Calculated properties

Task: estimate the optB88-vdW result for a (110) slab of Hf$_{3}$MoRu$_{2}$ (space group P4/mmm) (4.5 Å thin film) (remark: doubtful: it includes the strain energy of another functional's geometry).
Answer: γ$_{surf}$ 2.28 J/m2

Q: What does LDA give for a (11-20) slab of Nb$_{4}$AgSnC$_{2}$ (space group P-6m2) (7.9 Å thin film) (remark: doubtful: it includes the strain energy of another functional's geometry)?
A: The γ$_{surf}$ is 2.54 J/m2.

Q: What does r2SCAN give for the (010) surface of Mg3SSe2 (space group Cc) (18.6 Å film)?
A: The γ$_{surf}$ is 0.60 J/m2.

Q: What does PET-OMat-S (machine-learned potential) give for the (110) surface of Sc3Ru2Cu (space group P4/mmm) (6.8 Å film)?
A: The γ$_{surf}$ is 1.61 J/m2.

Task: estimate the BEEF-vdW result for a (110) slab of RuNi$_{2}$Cu (space group P4/mmm) (7.3 Å thin film) (remark: doubtful: it includes the strain energy of another functional's geometry).
Answer: γ$_{surf}$ 2.26 J/m2

Q: What does PBEsol give for the (100) surface of ZrNiSi (space group Imm2) (7.8 Å film)?
A: The γ$_{surf}$ is 2.45 J/m2.

Q: What does r2SCAN+rVV10 give for a (110) slab of NbPd (space group P4/mmm) (5.9 Å thin film) (remark: doubtful: it includes the strain energy of another functional's geometry)?
A: The γ$_{surf}$ is 2.51 J/m2.

Q: What does r2SCAN+rVV10 give for the (110) surface of Sc5Pd4Zn (space group P4/mmm) (6.9 Å film) (remark: doubtful: it includes the strain energy of another functional's geometry)?
A: The γ$_{surf}$ is 1.53 J/m2.

Task: estimate the r2SCAN result for the (101) surface of Ti5GaSb2 (space group I4/mcm) (4.6 Å film).
Answer: γ$_{surf}$ 1.55 J/m2

Q: What does HSE06 give for the (11-20) surface of MgGa (space group P-6m2) (7.9 Å film) (remark: doubtful: it includes the strain energy of another functional's geometry)?
A: The γ$_{surf}$ is 0.68 J/m2.

Q: What does LDA+U give for a (010) slab of MnZnF$_{4}$ (space group P2$_{1}$/c) (9.6 Å thin film) (remark: not the ground state; doubtful: it includes the strain energy of another functional's geometry)?
A: The γ$_{surf}$ is 0.75 J/m2.

Task: estimate the PET-MAD-S 1.6 (machine-learned potential) result for the (110) surface of Pt2Pd3Cu (space group P4/mmm) (7.8 Å film).
Answer: γ$_{surf}$ 1.85 J/m2